LDA run on CsO4I (F-43m) finished: compression modulus = 23 GPa
PET-OMat-S (machine-learned potential) run on Ti2Fe3S4 (titanium iron sulfide) (Cm) finished: compression modulus = 71 GPa
PBEsol run on TlGa2AlAs4 (thallium gallium aluminum arsenide) (I-42m) finished: compression modulus = 63 GPa
PET-OMat-S (machine-learned potential) run on Ca2Rh3Co intermetallic (R-3m) finished: compression modulus = 107 GPa